When 1T-NiTe2 is calculated with WC, the density of states within about 0.2 eV of the Fermi level is 0.526 states/eV per atom and the mean Fermi velocity is 6.044 10⁵ m/s.